MACE-MPA-0 (machine-learned potential) predicts that a substitutional sulfur impurity at the nitrogen site (next to 2 Al) in In₂Al₂N₃P (Cm) (1 in 12) has a substitution energy E_sub of 0.39 eV.
r²SCAN+D3(BJ) predicts that a substitutional phosphorus impurity at the selenium site (site 1 of 6) in NbW₃S₂Se₆ (P3m1) (1 in 18) has a substitution energy E_sub of 1.36 eV.
GGA-PBEsol gives a substitutional germanium impurity at the indium site (4-fold site) in Zn₃In₂Te₆ (P3m1) (1 in 6) (remark: doubtful: it includes the strain energy of another functional's geometry) a substitution energy E_sub of 0.94 eV.
r²SCAN gives Sr substituting for Cs in CsOs2O6 (I41/amd) (1 in 4) (remark: doubtful: it includes the strain energy of another functional's geometry) a substitution energy E_sub of -1.84 eV.
DFT-LDA gives a substitutional aluminum impurity at the germanium site (site 1 of 9) in ordered Ge₀.₇₅Si₀.₂₅ (P1) (1 in 27) (remark: doubtful: it includes the strain energy of another functional's geometry) a substitution energy E_sub of 0.39 eV.
GGA-PBEsol predicts that a substitutional fluorine impurity at the oxygen site in ThO₂ (I4/mmm) (under -2% of biaxial strain in the (001) plane, 1 in 16) has a substitution energy E_sub of 1.63 eV.
vdW-DF-C09 gives a substitutional lithium impurity at the magnesium site (site 1 of 2) in Mg₂TiGeO₆ (R3) (1 in 8) (remark: doubtful: it includes the strain energy of another functional's geometry) a substitution energy E_sub of 3.76 eV.
PBE+D3 predicts that a substitutional antimony impurity at the sulfur site in ordered CsNaTe₀.₅S₀.₅ (P4mm) (1 in 4) (remark: doubtful: it includes the strain energy of another functional's geometry) has a substitution energy E_sub of 2.96 eV.
DFT-LDA gives Cl substituting for S in WMo3STe7 (Pm) (1 in 4) (remark: doubtful: it includes the strain energy of another functional's geometry) a substitution energy E_sub of 0.36 eV.
MACE-MPA-0+D3(BJ) (machine-learned potential) gives a substitutional arsenic impurity at the sulfur site (next to 3 Ti) in ordered Zr₀.₅Ti₀.₅SSe (P3m1) (1 in 8) a substitution energy E_sub of 1.82 eV.
GGA-PBE predicts that N substituting for C in rock-salt TiC (Fm-3m) (1 in 27) (remark: doubtful) has a substitution energy E_sub of -2.02 eV.
GGA-PBEsol predicts that a substitutional oxygen impurity at the nitrogen site in TiN (I4/mmm) (under -1% of biaxial strain in the (001) plane, 1 in 16) has a substitution energy E_sub of -1.50 eV.
MACE-MPA-0 (machine-learned potential) gives Na substituting for Ca in CaGe2 (P-3m1) (1 in 9) a substitution energy E_sub of 1.12 eV.
DFT-LDA predicts that Si substituting for Al in CuAlGe2P4 (I-4) (1 in 4) (remark: doubtful: it includes the strain energy of another functional's geometry) has a substitution energy E_sub of 1.26 eV.
MACE-MPA-0 (machine-learned potential) predicts that a substitutional silicon impurity at the gallium site in ordered Ga₀.₂₅Al₀.₇₅As (P1) (1 in 4) has a substitution energy E_sub of 0.72 eV.
GGA-PBEsol predicts that Cu substituting for Hg in HgZnSeTe (R3m) (1 in 7) (remark: doubtful) has a substitution energy E_sub of 0.49 eV.